Simulation summary

Within r2SCAN+U+rVV10, titanium dichloride (TiCl2) in P-3m1, No. 164 is found to have a calculated monolayer bandgap E_g of 2.13 eV and a calculated minimum vertical band gap of the free-standing layer of 2.31 eV.
Sb2TeS2 in R-3m, No. 166 was studied in HSE06 hybrid DFT, where its calculated monolayer bandgap E_g equals 1.54 eV.